Simulation summary

crystal & symmetry & case & functional & remark & result \\
\hline
amorphous SiO2 with 4.1 OH per nm² & - & reaction O-Si(nPr)Cl2* + H2O → O-Si(nPr)Cl(OH)* + HCl (co-reactant's ligand exchange; following O-H* + Si(nPr)Cl3 → O-Si(nPr)Cl2* + HCl; the grafted Si is bonded to one O of the surface), 1.45 nm² cell & transition-state theory on ωB97M-V//r²SCAN+rVV10 & r2SCAN+rVV10 missed its lab check on barriers; a lower path may exist; one patch of a glass that a learned potential made & log10 of the rate in s⁻¹ per unoccupied site for gas-phase reactant at 1 Torr crossing the barrier at 100 °C -4.1; log10 of the rate in s⁻¹ per unoccupied site for gas-phase reactant at 1 Torr crossing the barrier at 200 °C -3.0; log10 of the rate in s⁻¹ per unoccupied site for gas-phase reactant at 1 Torr crossing the barrier at 300 °C -2.2; log10 of the rate in s⁻¹ per unoccupied site for gas-phase reactant at 1 Torr crossing the barrier at 400 °C -1.7; log10 k (s⁻¹) for barrier crossing from the adsorbed state, 100 °C 0.4; log10 k (s⁻¹) for barrier crossing from the adsorbed state, 200 °C 2.8 \\
amorphous Si3N4 with 4.3 NH2 and 4.3 NH per nm² & - & reaction N-H* + SiMe3(NMe2) → N-SiMe3* + HNMe2 (first ligand exchange), 1.16 nm² cell & r²SCAN+rVV10 & not checked against measurements; its edge-sharing tetrahedra may be unusually reactive; one patch of a glass that a learned potential made & reaction energy from separated reactants to separated products -0.42 eV; energy change from separated reactants to products still adsorbed on the surface -0.91 eV; E_des (product) 0.50 eV \\
amorphous InGaZnO₄ & - & O atom (bonded to 2 In and 1 Ga; 3.24 Å from the defect) at interstitial H (charge -1; as a hydroxyl; nearest metals Zn at 2.2 Å, Ga at 2.4 Å, Ga at 2.6 Å, In at 2.7 Å and Ga at 3.1 Å) & r²SCAN & such values missed their lab check; a learned potential made the glass; the structure isn't a minimum in HSE06; metals trap two of the electrons, and in HSE06 such forms are almost never as stable as charge +1; includes a lasting rearrangement of the glass & oxygen-17 quadrupolar coupling C_Q 5.04 MHz; η (EFG) 0.38 \\
5-layer stack of BN in Ab Bc Ca Ac Ba stacking & - & site letters run upward through the stack, cations lowercase and anions uppercase & HSE06 on r²SCAN+rVV10 geometries & not checked against measurements & site-averaged electrostatic potential difference φ_2 − φ_1 (layers indexed bottom to top) 133.2 mV; site-averaged electrostatic potential difference φ_3 − φ_2 (layers indexed bottom to top) 117.5 mV; site-averaged electrostatic potential difference φ_4 − φ_3 (layers indexed bottom to top) -1.3 mV; site-averaged electrostatic potential difference φ_5 − φ_4 (layers indexed bottom to top) -131.3 mV \\
CH2CHCH2 adsorbed on Co/Si-terminated CoSi(100) precovered with 8.5 SiCl per nm² & - & 1.17 nm² cell & rev-vdW-DF2 & the program warned about an electronic state; an adsorbed state may be short-lived; the search may have missed a lower arrangement of the layer & net atoms-in-molecules (AIM) charge of the adsorbate 0.17 e; change in work function due to adsorption -0.45 eV; maximum harmonic vibrational wavenumber of the adsorbate 3152 cm⁻¹ \\
thermal atomic layer deposition of Rh on Rh(111) using RhH(PF₃)₄, CH₃CH₂I and H₂, pulsed in that order & - & doses: 10 Pa for 2 s then 100 Pa for 10 s then 100 Pa for 10 s, with 5 s purges & a mean-field microkinetic model on rev-vdW-DF2 (worse than guessing on published processes) & this model missed its lab check; no growth of Rh, with solid Rh2P favoured; that may be false, as this functional puts deposition too far uphill; the precursor alone deposits more if its residues can form a compound; a gap in growth may be false, as a full layer can jam in the model & net Rh GPC at 300 °C 0.010 atoms/nm² \\
zinc blende GeSi & F4̄3m & Si-site Y, ordered model, q = +1, Y relaxed off-site & HSE06 & rough, as its electronic state depends on the k-points & distance r(Y–Ge) to the 2 nearest Ge atoms adjacent to Y or to its site before relaxation 2.71 angstrom; spring constant for stretching between yttrium and each of the 2 closest germanium atoms adjacent to it or to its initial position 6.2 eV/Å²; d(Y–Ge) for the 3rd–4th closest Ge atoms among the neighbours of Y and of its original site 2.86 angstrom; Y–Ge bond-stretching force constant (3rd to 4th closest Ge atoms among the neighbours of Y and of its original site) 4.8 eV/Å² \\
the gas-phase dissociative ionization e⁻ + AlCl(OSiMe3) → Al(OSiMe3)⁺ + Cl + 2 e⁻ & - & - & CCSD(T)//ωB97X-D3(BJ) & not checked against measurements & 0 K thermochemical threshold energy 11.54 eV \\
wurtzite CoO(0001) with 5.7 bridging OH per nm² (a model of native cobalt oxide) & - & reaction BuPO3H2 → O2P(OH)Bu* + H* (by O-H scission; BuPO3H2 = butylphosphonic acid), supercell area 1.40 nm², p_gas = 10 Pa & transition-state theory on rev-vdW-DF2//r²SCAN+rVV10 & this method missed its lab check on sticking probabilities; an upper limit; no saddle was found; this method nearly closes the oxide's gap & log10 of the reactive uptake coefficient at 250 °C 0.0 \\
Co & P6₃/mmc & brittle cleavage along a (0001) sheet of Ti solutes occupying Co lattice sites, 4.78 Ti atoms/nm² (1 per 4 primitive surface cells), charge-neutral supercell, cleaved between atomic layers 1.98 Å apart & PBEsol & - & largest magnetic moment on any atom after rigid separation by 0.25 Å 1.66 Bohr magnetons; largest magnetic moment on any atom after rigid separation by 0.45 Å 1.72 Bohr magnetons; largest magnetic moment on any atom after rigid separation by 0.56 Å 1.74 Bohr magnetons; largest magnetic moment on any atom after rigid separation by 0.65 Å 1.75 Bohr magnetons; largest magnetic moment on any atom after rigid separation by 0.9 Å 1.78 Bohr magnetons; largest magnetic moment on any atom after rigid separation by 1.4 Å 1.79 Bohr magnetons \\
gas-phase reaction SnMe3(NHEt) → SnMe3(NH2) + C2H4 & - & - & PBE0-D3(BJ) & - & imaginary frequency of the transition state (absolute value) 1180 cm⁻¹; RTS(C-H) for bond breaking 1.688 angstrom; RTS(N-C) for bond breaking 1.549 angstrom; r‡(N···H), forming 1.159 angstrom \\
am-HfO₂ with a surface OH concentration of 6.7 per nm² & - & F atom (in C2F3O2; bonded to C; one of 3 alike) of reacted CF3COOH (split into C2F3O2 (on Hf) and H (on O)), surface concentration Γ = 0.84 nm⁻² & r²SCAN ΔSCF on r²SCAN+rVV10 geometries & not checked against measurements; one small patch, and a learned potential made the glass; other products may be lower & F 1s BE shift (reference: F attached to C in CF₃COOH vapor) -1.41 eV; ΔBE_initial(F 1s) vs. F bonded to C in CF₃COOH(g) -0.49 eV; final-state component ΔE_final of the F 1s shift from F bonded to C in CF₃COOH gas -0.92 eV \\